Computed values

Formula & System & Method & Remark & Specific resistance added to the clean boundary's [fΩ m²] & Specific resistance [fΩ m²] & Mean electron reflection probability [%] & Landauer conductance per area [×10¹⁵ S/m²] \\
\hline
interstitial C at the asymmetric 35.4° grain boundary (1 -4 1)/(-11 -4 5) (Σ27) in fcc Cu & site ranked 3 of 65 from the most stable by a learned potential, 1.23 solute atoms per nm² & LAK + Landauer transport & the same calculation in r2SCAN missed its lab check on pure metals' clean boundaries & 0.108 & 0.279 & 24.0 & 0.8580 \\